Computed values

Q: What does r2SCAN give for Cu2Bi2HfO4SeS (space group Cmcm)?
A: The electron band mass is 0.25 m0.

Q: What does r2SCAN+rVV10 give for neutral fluorine at an interstitial site in yttrium scandate (space group R-3) (40-atom supercell)?
A: The net spin magnetization integrated over the cell is 1 μ_B and the largest atomic spin magnetic moment is 0.696 μ_B.

Q: What does PBEsol give for the LaRhIn2(001) surface (space group Cmcm) (11.9-Å-thick slab)?
A: The surface energy is 1.24 J m-2.

Q: What does r2SCAN give for the Zr2TiZn3(101) surface (space group P4/mmm) (9.2-Å-thick slab)?
A: The average nearest-neighbor distance is 2.761 Å, the z_max − z_min of the slab's atomic positions is 8.272 Å and the smallest interatomic separation is 2.674 Å.

Q: What does rev-vdW-DF2 give for a two-dimensional structure of Au2SbF8 (space group C2/m) (2-layer slab)?
A: The theoretical bandgap is 0.00 eV.

Q: What does r2SCAN give for the LaRhGe(11-20) surface (space group P63/mmc) (4.2-Å-thick slab)?
A: The E_vac − EF is 3.73 eV.

Q: What does HSE06 give for ZnAl4O7 (space group C2/c)?
A: The theoretical max. energy gap near EF is 5.863 eV and the theoretical energy of the lowest unoccupied state relative to the highest occupied state is 5.863 eV.

Task: estimate the r2SCAN result for chlorine replacing oxygen in potassium sulfite (space group P-3m1) (sublattice concentration 1/18).
Answer: net spin magnetization integrated over the cell 1 μ_B and largest atomic spin magnetic moment 0.349 μ_B